formula & symmetry & case & functional & result \\
\hline
SnGa$_{4}$ZnSi$_{3}$O$_{15}$ & P2$_{1}$/m, monoclinic & (001) surface plane & r2SCAN meta-GGA & valence band maximum below the vacuum level 8.0 eV \\
Ruddlesden-Popper Sr3Fe2O6 & I4/mmm & - & r2SCAN+U & G-modulus 60 GPa; Young's modulus E 155 GPa \\
Cs-Ir-Al compound CsIr$_{2}$Al$_{9}$ & I4$_{1}$/amd, tetragonal & hydrogen at an interstitial site (H$_{i}$) & r2SCAN meta-GGA & interstitial hydrogen binding energy -0.09 eV; relaxation volume of one H interstitial 5.3 Å3; M$_{tot}$(host cell + one H atom) − M$_{tot}$(host cell) 0.00 Bohr magnetons \\
titanium ruthenium oxide Ti$_{3}$RuO$_{8}$ & Immm, orthorhombic & - & r2SCAN meta-GGA & equilibrium crystal shape (ECS) elongation 1.69; equilibrium morphology flatness 1.13; Wulff area ratio A$_{hkl}$/A$_{total}$ for the dominant form 36 %; Wulff-shape surface energy Σγ_hkl A$_{hkl}$/ΣA_hkl 0.95 J/m2; energy of formation of a 5 nm nanocrystal -2.659 eV atom⁻¹; Wulff crystal sphericity 0.85 \\